[ωB97X-D3(BJ)] gaseous InCl(NMe2)2⁻, doublet, anion of: chlorobis(dimethylamido)indium: lowest Hirshfeld spin population of any NMe2 ligand = 0.11, highest net Hirshfeld spin carried by any one N(CH3)2 ligand = 0.14
[ωB97X-D3(BJ)] gaseous Hf(MeCp)(NMe2)3⁺, doublet, cation of: tris(dimethylamido)(methylcyclopentadienyl)hafnium: lowest Hirshfeld spin population of any NMe2 ligand = 0.01, highest net Hirshfeld spin carried by any one N(CH3)2 ligand = 0.90